1. reaction [Mg(H₂O)₆]²⁺ + HO₂⁻ ⇌ [Mg(HO₂)(H₂O)₅]⁺ + H₂O in aqueous solution, ligand, in any protonation state: peroxide: ωB97M-V/SMD//B3LYP-D4 with no outer waters (remark: this method missed its lab check; the method's mean absolute error on like measurements is 8.1 log units) log10 of the binding constant at 25 °C 7.2, standard Gibbs energy of reaction at 25 °C -41.0 kJ/mol
2. amorphous InGaZnO_x (In/Ga/Zn molar ratio 5/1/3), In atom (bonded to 6 O; 3.59 Å from the defect) at an O vacancy holding one H (charge -1; as H on metal; the missing O was bonded to 1 Ga and 2 Zn; nearest metals In at 1.6 Å, In at 1.8 Å, Zn at 1.9 Å, Zn at 3.5 Å and In at 3.6 Å): r2SCAN (remark: such values missed their lab check, which had only other elements; a learned potential made the glass; it may ionize in a larger cell; metals trap two of the electrons, and in HSE06 such forms are almost never as stable as charge +1) quadrupole coupling C_Q of ¹¹⁵In -225 MHz, field-gradient asymmetry η 0.57
3. Al substituting for Zn near the a-HfO₂/a-InGaZn₄O₇ interface, 2.3 Å into the amorphous InGaZn4O7 from interface 1: r2SCAN (remark: one site in one model; shallow levels aren't counted) stable charge across the gap of amorphous InGaZn4O7 1 e
4. m-HfO₂, Nᵢ-Hᵢ, in its lowest form at each charge: HSE06 (remark: not checked against measurements) transition level above valence band (+2/0) 2.09 eV, pressure coefficient of the transition level's height above the valence band (+2/0) -8 meV/GPa, pressure coefficient of the transition level's depth below the conduction band (+2/0) 8 meV/GPa